Computed values

Task: estimate the DFT (PBEsol) result for chlorine segregated at the Ru(0001)∥N-terminated WC-type TaN(0001) coincidence interface (one solute atom per 1.01 nm², with TaN strained 2.2% and 2.2% to fit a 16:13 surface-cell match at 13.9° rotation) (remark: the same calculation in r2SCAN missed its lab check; an idealized interface, with no sites tried inside the TaN; the fracture surfaces are metastable).
Answer: Rice-Wang change in the work of separation per solute atom (negative if embrittling) (solute on the TaN fracture surface) -4.81 eV